When CH$_{3}$ on ethylbenzene-modified Mo(321) (1.2 ethylbenzene molecules nm⁻²) (1.67 nm² cell, PhEt: ethylbenzene) is calculated with rev-vdW-DF2, the shortest bond from adsorbate C to surface Mo is 2.23 Å and the longest C-H bond length within the adsorbate is 1.13 Å.